When the etch step Cl2(g) → Cl (on a further Si) + Cl (on a further Si), with the surface's Si-Si and Si-Si and Si-H parted (the first reaction of Cl2 near the Si-Si back bond of (*Si)2SiCl2; once the site has reacted with 1 HCl) on Si(111) with one H on each top Si atom (simulation cell with a 1.15 nm² cross-section parallel to the surface) is calculated with transition-state theory on HSE06-D3(BJ)//r2SCAN+rVV10 (remark: r2SCAN+rVV10 missed its lab check on barriers; another bond may react more easily; its electronic state is in doubt), the log10 of the rate per vacant site in s⁻¹ for barrier crossing from the gas phase, 1 Torr and 25 °C is -8.4, the log10 of the rate per vacant site in s⁻¹ for barrier crossing from the gas phase, 1 Torr and 250 °C is -3.4, the log10 of the rate per vacant site in s⁻¹ for barrier crossing from the gas phase, 1 Torr and 600 °C is -0.5, the log10 of the rate coefficient in s⁻¹ for crossing the activation barrier from the adsorbed state, 25 °C is -2.6, the log10 of the rate coefficient in s⁻¹ for crossing the activation barrier from the adsorbed state, 250 °C is 4.0 and the log10 of the rate coefficient in s⁻¹ for crossing the activation barrier from the adsorbed state, 600 °C is 7.6.
We ran transition-state theory on RPBE//r2SCAN+rVV10 on the reaction O-Zr(C5H5)(NMe2)2* + O3 → O-Zr(C5H5)(NMe2)(NMeCH2-OOOH)* (oxidant's insertion; following O-H* + ZrCp(NMe2)3 → O-Zr(C5H5)(NMe2)2* + HNMe2; the grafted Zr is bonded to one O of the surface) on α-cristobalite SiO2(101) with 4.9 single Si-OH groups per nm² (cell cross-section 1.63 nm² parallel to the surface) (remark: not checked against measurements; a lower path may exist; one determinant describes ozone poorly) and found that its log₁₀ of the rate of crossing the barrier from the gas, per free site, in s⁻¹, at p = 1 Torr and T = 100 °C is -3.7, its log₁₀ of the rate of crossing the barrier from the gas, per free site, in s⁻¹, at p = 1 Torr and T = 200 °C is -2.7, its log₁₀ of the rate of crossing the barrier from the gas, per free site, in s⁻¹, at p = 1 Torr and T = 300 °C is -2.0 and its log₁₀ of the rate of crossing the barrier from the gas, per free site, in s⁻¹, at p = 1 Torr and T = 400 °C is -1.5.